Simulation summary

Task: estimate the r2SCAN+rVV10 result for the reaction Si2H6(g) + H* → Si2H5* + H2(g) (exchange with a surface group; the molecule's Si atom gives one of its own H atoms to the leaving group, and takes the surface's) at a surface Si atom on hydrogen-covered (111) surface of silicon (calculated in a cell of 1.15 square nanometers) (remark: not checked against measurements).
Answer: energy barrier relative to the adsorbed reactants 2.14 eV, energy of the transition state with respect to the infinitely separated reactants 1.94 eV, activation barrier for the reverse reaction, starting from the adsorbed products 2.27 eV and overall kinetic barrier (largest E$_{later}$ − E$_{earlier}$ over all pairs of states, counting desorption) 2.14 eV

Q: What does r2SCAN+rVV10 give for the reaction O-SiH3* + H2O2 → O-SiH2(OOH)* + H2 (co-reactant's ligand exchange; following O-H* + SiH3(NiPr2) → O-SiH3* + HNiPr2; the grafted Si is bonded to one O of the surface) on α-cristobalite SiO2(101) with 4.9 single silanols per nm² (1.63 nm² cell) (remark: this method missed its lab check on barriers; a lower path may exist)?
A: The activation barrier relative to the adsorbed state is 1.20 eV, the TS energy vs. separated reactants is 0.47 eV and the E$_{a}$,rev (from adsorbed products) is 1.62 eV.